First-principles data

| Crystal | System | Functional | Remark | Result |
|---|---|---|---|---|
| phosphosilicate glass (P/Si molar ratio 0.125, simulated as Si32P4O74) | one H2O molecule, transition state at the bottleneck of one cell, in a ring of 6 Si, 1 P and 7 O atoms, centered 2.32 Å from the nearest atom of the unperturbed glass, shortest contact H–O 2.05 Å | r2SCAN+rVV10 | the glass is a bond-switching model; one of the path's saddles is unconfirmed, so the barrier may be too low | net Bader charge on the molecule 0.01 e; internuclear distance of the longest bond in the molecule 0.967 Å; maximum atomic displacement of the glass 0.42 Å; glass deformation energy E_def 0.26 eV |
| amorphous organosilicate dielectric (SiCOH) containing one -CH3 group per silicon atom (simulated as Si22C22O33H66) | one N2 molecule, site of lowest insertion energy in one supercell, nearest atom of the unperturbed glass 2.16 Å from its center, tightest contact N–H 2.58 Å, thermal motion neglected | r2SCAN+rVV10 | the glass is a bond-switching model | net Bader charge on the molecule -0.01 e; molecular bond distance d_mol 1.112 Å; maximum atomic displacement of the glass 0.72 Å; glass deformation energy E_def 0.06 eV |
| SiO2 glass | one HF molecule, site of lowest insertion energy in one supercell, nearest atom of the unperturbed glass 2.57 Å from its center, tightest contact H–O 1.66 Å, thermal motion neglected | r2SCAN+rVV10 | a learned potential made the glass | net Bader charge on the molecule -0.04 e; molecular bond distance d_mol 0.952 Å; maximum atomic displacement of the glass 0.09 Å; glass deformation energy E_def 0.07 eV |
| a-BN (sp²) | one HCl molecule, site of lowest insertion energy in one supercell, nearest atom of the unperturbed glass 2.8 Å from its center, tightest contact H–N 2.34 Å, thermal motion neglected | r2SCAN+rVV10 | the glass is a bond-switching model; for the intact gas, which may also react with the glass | net Bader charge on the molecule -0.02 e; molecular bond distance d_mol 1.298 Å; maximum atomic displacement of the glass 0.24 Å; glass deformation energy E_def 0.11 eV |
| Si4O5N2 glass | one H2 molecule, transition state at the bottleneck of one cell, in a ring of 7 Si, 3 N and 4 O atoms, centered 2.16 Å from the nearest atom of the unperturbed glass, shortest contact H–O 2.17 Å | r2SCAN+rVV10 | a learned potential made the glass; the top is approximate, as no saddle converged | net Bader charge on the molecule -0.01 e; molecular bond distance d_mol 0.736 Å; maximum atomic displacement of the glass 0.17 Å; glass deformation energy E_def 0.14 eV |
| a-SiCN:H (21 at.% H, Si46N32C26H28) | one CO2 molecule, TS at the diffusion bottleneck of one supercell, ring containing 10 Si, 6 C and 4 N, centred 1.66 Å from the nearest atom of the undistorted network, closest approach O···H 2.18 Å | r2SCAN+rVV10 | the glass is a bond-switching model; for the intact gas, which may also react with the glass | net Bader charge on the molecule -0.05 e; internuclear distance of the longest bond in the molecule 1.173 Å; maximum atomic displacement of the glass 0.75 Å; glass deformation energy E_def 0.37 eV |
| a-SiCN:H (39 at.% H, Si36N22C28H54) | one HF molecule, at the top of the barrier in one periodic cell's bottleneck, closest contact 1.97 Å between H of the gas and N of the glass, opening centred 1.35 Å from the nearest atom of the undisturbed structure | r2SCAN+rVV10 | the glass is a bond-switching model; for the intact gas, which may also react with the glass; what the saddle joins is unconfirmed; the barrier is only a lower bound for its path; a lower path may be missing | net Bader charge on the molecule -0.07 e; molecular bond distance d_mol 0.952 Å; maximum atomic displacement of the glass 1.74 Å; glass deformation energy E_def 0.58 eV |
| a-C:H with 36 at.% H (modeled as C96H54) | one H2 molecule, at one cell's bottleneck, in a ring of 26 C atoms, centred 1.43 Å from the nearest atom of the undisturbed glass, closest contact H to H 1.68 Å, at the transition state | r2SCAN+rVV10 | the glass is a bond-switching model | net Bader charge on the molecule -0.02 e; molecular bond distance d_mol 0.740 Å; maximum atomic displacement of the glass 0.48 Å; glass deformation energy E_def 0.15 eV |
| fluorosilicate glass (SiOF) with 7% F (modelled as Si36F8O68) | one N2 molecule, at one cell's lowest site, centred 3.18 Å from the nearest atom of the undisturbed glass, closest contact N to O 3.00 Å, at rest | r2SCAN+rVV10 | the glass is a bond-switching model | net Bader charge on the molecule 0.00 e; molecular bond distance d_mol 1.112 Å; maximum atomic displacement of the glass 0.06 Å; glass deformation energy E_def 0.01 eV |
| hydrogenated amorphous SiC with 42 atomic percent hydrogen (simulated as Si40C44H60) | one NO molecule, site of lowest insertion energy in one supercell, nearest atom of the unperturbed glass 2.39 Å from its center, tightest contact O–H 2.42 Å, thermal motion neglected | r2SCAN+rVV10 | the glass is a bond-switching model; the search can miss sites where the gas takes an electron or reacts | net Bader charge on the molecule -0.11 e; molecular spin moment ratio μ_mol/μ_free 0.97; molecular bond distance d_mol 1.172 Å; maximum atomic displacement of the glass 0.33 Å; glass deformation energy E_def 0.05 eV |
| a-SiN:H with 20 at.% H (Si44N62H26 model) | one CH4 molecule, at one cell's bottleneck, in a ring of 6 Si and 6 N atoms, centred 1.77 Å from the nearest atom of the undisturbed glass, closest contact H to H 1.62 Å, at the transition state | r2SCAN+rVV10 | the glass is a bond-switching model | net Bader charge on the molecule -0.06 e; internuclear distance of the longest bond in the molecule 1.082 Å; maximum atomic displacement of the glass 1.25 Å; glass deformation energy E_def 1.23 eV |
| amorphous Ta2O5 | one H2O molecule, at one cell's lowest site, centred 1.84 Å from the nearest atom of the undisturbed glass, closest contact H to O 1.55 Å, at rest | r2SCAN+rVV10 | a learned potential made the glass; bonds of the glass change; for the intact gas, which may also react with the glass | net Bader charge on the molecule 0.05 e; internuclear distance of the longest bond in the molecule 1.011 Å; maximum atomic displacement of the glass 0.80 Å; glass deformation energy E_def 0.93 eV |
| hydrogen-free silicon oxycarbide glass with 9 atomic percent carbon (simulated as Si42C10O64) | one H2 molecule, transition state at the bottleneck of one cell, in a ring of 10 Si, 1 C and 9 O atoms, centered 2.33 Å from the nearest atom of the unperturbed glass, shortest contact H–O 2.20 Å | r2SCAN+rVV10 | the glass is a bond-switching model | net Bader charge on the molecule 0.00 e; molecular bond distance d_mol 0.743 Å; maximum atomic displacement of the glass 0.15 Å; glass deformation energy E_def 0.04 eV |
| organosilicate glass (SiCOH) with CH3/Si = 2/3 (Si27C18O45H54 model) | one N2 molecule, site of lowest insertion energy in one supercell, nearest atom of the unperturbed glass 2.82 Å from its center, tightest contact N–H 2.68 Å, thermal motion neglected | r2SCAN+rVV10 | the glass is a bond-switching model | net Bader charge on the molecule -0.01 e; molecular bond distance d_mol 1.112 Å; maximum atomic displacement of the glass 0.17 Å; glass deformation energy E_def 0.01 eV |
| HfSiO4 glass | one N2 molecule, site of lowest insertion energy in one supercell, nearest atom of the unperturbed glass 3.1 Å from its center, tightest contact N–Hf 2.71 Å, thermal motion neglected | r2SCAN+rVV10 | a learned potential made the glass; bonds of the glass change | net Bader charge on the molecule -0.01 e; molecular bond distance d_mol 1.111 Å; maximum atomic displacement of the glass 0.78 Å; glass deformation energy E_def 0.08 eV |
| amorphous SiO2 with one OH group to six Si (modelled as Si36O75H6) | one HCl molecule, at one cell's lowest site, centred 3.1 Å from the nearest atom of the undisturbed glass, closest contact H to O 1.87 Å, at rest | r2SCAN+rVV10 | the glass is a bond-switching model | net Bader charge on the molecule 0.00 e; molecular bond distance d_mol 1.295 Å; maximum atomic displacement of the glass 0.06 Å; glass deformation energy E_def 0.03 eV |
| amorphous SiOCN with 11% H (modelled as Si40O40N18C10H14) | one NH3 molecule, at one cell's lowest site, centred 2.25 Å from the nearest atom of the undisturbed glass, closest contact H to O 2.10 Å, at rest | r2SCAN+rVV10 | the glass is a bond-switching model | net Bader charge on the molecule 0.02 e; internuclear distance of the longest bond in the molecule 1.023 Å; maximum atomic displacement of the glass 0.33 Å; glass deformation energy E_def 0.06 eV |
| borophosphosilicate glass (Si28B6P4O75, B:P:Si = 3:2:14) | one H2O molecule, migration saddle point at a single cell's bottleneck, within a ring of 5 Si, 1 B, 1 P and 7 O, nearest atom of the unperturbed glass 2.12 Å from the center, H–O the shortest contact at 1.91 Å | r2SCAN+rVV10 | the glass is a bond-switching model; a lower path may be missing | net Bader charge on the molecule 0.02 e; internuclear distance of the longest bond in the molecule 0.971 Å; maximum atomic displacement of the glass 0.45 Å; glass deformation energy E_def 0.41 eV |
| GeS2 glass | one H2 molecule, at the top of the barrier for crossing a ring of 9 Ge and 8 S at one periodic cell's bottleneck, centred 2.37 Å from the nearest atom of the undisturbed structure, closest gas–glass contact H–S 2.49 Å | r2SCAN+rVV10 | a learned potential made the glass; the top is approximate, as no saddle converged | net Bader charge on the molecule -0.03 e; molecular bond distance d_mol 0.746 Å; maximum atomic displacement of the glass 0.49 Å; glass deformation energy E_def 0.17 eV |
| ZrO2 glass | one N2 molecule, site of lowest insertion energy in one supercell, nearest atom of the unperturbed glass 0.74 Å from its center, tightest contact N–Zr 2.43 Å, thermal motion neglected | r2SCAN+rVV10 | a learned potential made the glass; bonds of the glass change; for the intact gas, which may also react with the glass | net Bader charge on the molecule -0.14 e; molecular bond distance d_mol 1.117 Å; maximum atomic displacement of the glass 1.95 Å; glass deformation energy E_def 1.30 eV; residual E_strain (gas removed) 0.23 eV |
| OSG (SiCOH) with one methyl group per three Si atoms (modeled as Si30C10O55H30) | one HCl molecule, site of lowest insertion energy in one supercell, nearest atom of the unperturbed glass 2.85 Å from its center, tightest contact H–O 1.98 Å, thermal motion neglected | r2SCAN+rVV10 | the glass is a bond-switching model | net Bader charge on the molecule -0.02 e; molecular bond distance d_mol 1.293 Å; maximum atomic displacement of the glass 0.16 Å; glass deformation energy E_def 0.02 eV |
| Al2SiO5 glass | one H2O molecule, transition state at the bottleneck of one cell, in a ring of 3 Al, 4 Si and 7 O atoms, centered 1.45 Å from the nearest atom of the unperturbed glass, shortest contact H–O 1.71 Å | r2SCAN+rVV10 | a learned potential made the glass; for the intact gas, which may also react with the glass | net Bader charge on the molecule -0.03 e; internuclear distance of the longest bond in the molecule 0.986 Å; maximum atomic displacement of the glass 0.94 Å; glass deformation energy E_def 1.67 eV |
| BSG (Si30B8O72, B:Si = 4:15) | one H2 molecule, site of lowest insertion energy in one supercell, nearest atom of the unperturbed glass 2.98 Å from its center, tightest contact H–O 2.68 Å, thermal motion neglected | r2SCAN+rVV10 | the glass is a bond-switching model | net Bader charge on the molecule 0.00 e; molecular bond distance d_mol 0.746 Å; maximum atomic displacement of the glass 0.06 Å; glass deformation energy E_def 0.00 eV |
| a-Si:H with 10 at.% H (H12Si108 model) | one H2O molecule, TS at the bottleneck of a single cell, center 0.65 Å from the nearest atom of the guest-free glass, closest contact d(H···H) = 1.57 Å | r2SCAN+rVV10 | a learned potential made the glass; for the intact gas, which may also react with the glass; what the saddle joins is unconfirmed | net Bader charge on the molecule -0.17 e; internuclear distance of the longest bond in the molecule 0.995 Å; maximum atomic displacement of the glass 1.64 Å; glass deformation energy E_def 1.34 eV |
| OSG network (SiCOH) of composition Si32C16O48H32 whose bridging units are 25% CH2 | one CO2 molecule, site of lowest insertion energy in one supercell, nearest atom of the unperturbed glass 3.02 Å from its center, tightest contact O–H 2.64 Å, thermal motion neglected | r2SCAN+rVV10 | the glass is a bond-switching model | net Bader charge on the molecule -0.02 e; internuclear distance of the longest bond in the molecule 1.169 Å; maximum atomic displacement of the glass 0.08 Å; glass deformation energy E_def 0.00 eV |
| amorphous SiOₓ with x = 1.75 (modelled as Si40O70) | one H2 molecule, at one cell's bottleneck, in a ring of 10 Si and 9 O atoms, centred 2.15 Å from the nearest atom of the undisturbed glass, closest contact H to O 2.30 Å, at the transition state | r2SCAN+rVV10 | the glass is a bond-switching model | net Bader charge on the molecule 0.01 e; molecular bond distance d_mol 0.739 Å; maximum atomic displacement of the glass 0.34 Å; glass deformation energy E_def 0.15 eV |
| Si2N2O glass | one H2 molecule, transition state at the bottleneck of one cell, in a ring of 6 Si, 2 N and 4 O atoms, centered 1.97 Å from the nearest atom of the unperturbed glass, shortest contact H–O 2.13 Å | r2SCAN+rVV10 | a learned potential made the glass | net Bader charge on the molecule -0.01 e; molecular bond distance d_mol 0.734 Å; maximum atomic displacement of the glass 0.24 Å; glass deformation energy E_def 0.23 eV |
| amorphous SiBCN with 8% H (modelled as Si28B24N54C8H10) | one H2 molecule, at one cell's bottleneck, in a ring of 4 Si, 3 B and 7 N atoms, centred 1.89 Å from the nearest atom of the undisturbed glass, closest contact H to N 1.93 Å, at the transition state | r2SCAN+rVV10 | the glass is a bond-switching model; for the intact gas, which may also react with the glass | net Bader charge on the molecule -0.04 e; molecular bond distance d_mol 0.738 Å; maximum atomic displacement of the glass 0.41 Å; glass deformation energy E_def 0.32 eV |
| Zr2Al2O7 glass | one H2O molecule, site of lowest insertion energy in one supercell, nearest atom of the unperturbed glass 2.08 Å from its center, tightest contact H–O 1.44 Å, thermal motion neglected | r2SCAN+rVV10 | a learned potential made the glass; for the intact gas, which may also react with the glass | net Bader charge on the molecule -0.03 e; internuclear distance of the longest bond in the molecule 1.039 Å; maximum atomic displacement of the glass 0.42 Å; glass deformation energy E_def 0.86 eV |
| La2O3 glass | one H2O molecule, site of lowest insertion energy in one supercell, nearest atom of the unperturbed glass 2.64 Å from its center, tightest contact H–O 1.54 Å, thermal motion neglected | r2SCAN+rVV10 | a learned potential made the glass; for the intact gas, which may also react with the glass; a structure isn't fully relaxed | net Bader charge on the molecule -0.09 e; internuclear distance of the longest bond in the molecule 1.037 Å; maximum atomic displacement of the glass 0.29 Å; glass deformation energy E_def 0.30 eV |